Simulation summary

* Sr4BiSbBr2 (P21/m): TPSSh theoretical E_gap 1.37 eV
* Hf2Al (I4/mcm, #140), aluminum-site silicon (Si_Al), with 25% silicon: DFT (r2SCAN) unit-cell edge length a 6.734 Å, unit-cell parameter c 5.237 Å, average distance from the dopant site to its 10 nearest neighbors 2.796 Å, per-atom volume change ΔV/V0 -2.148 %
* ordered SnSi0.5Ge2.5C (Cm, #8): DFT (PBEsol) average volume per atom 19.5 Å^3/atom
* Ru4RhAl5 (P4/mmm), (101) surface, 8.7 Å film: hybrid DFT (HSE06) electron work function 3.96 eV
* Y2Sc2In3N7 (R3m, #160): DFT (PBEsol) (remark: doubtful: it relaxed to a cell whose proportions differ from the given one's by over 8%) theoretical widest band gap in the vicinity of the Fermi level 1.079 eV, theoretical E_gap (HOMO-LUMO) 1.079 eV
* layered antiperovskite Na4OI2(100) surface, d_slab = 11.6 Å: HISS electron affinity (EA) 1.85 eV
* AgNCO (P21/m): LC-ωPBE theoretical widest band gap in the vicinity of the Fermi level 10.02 eV, theoretical E_gap (HOMO-LUMO) 10.02 eV
* Ta2Nb4As3P3 (Cm), W substituting for Nb (site 1 of 4), 1 in 12: r²SCAN+SOC (remark: doubtful: it includes the strain energy of another functional's geometry) substitution energy 1.50 eV
* Mn2Zn5, (001) film, about 10 Å thick ({11-23} on the underlying hexagonal axes), with Cr for the outermost Mn: hybrid DFT (HSE06) theoretical E_gap 0.00 eV
* Nb2CuAl3 (R-3m, #166): DFT (r2SCAN) theoretical E_gap (HOMO-LUMO) 0.000 eV
* CaCu2Zn2 (I4/mmm, #139), zinc-site gallium (Ga_Zn), 1 out of 10: vdW-DF substitution energy -0.25 eV
* Sr3MnN3 (Cmcm, #63), manganese-site cadmium (Cd_Mn), 1 out of 4: DFT (PBEsol) cell spin magnetic moment 2.9 μB, largest single-site spin moment (m_max) 1.190 μB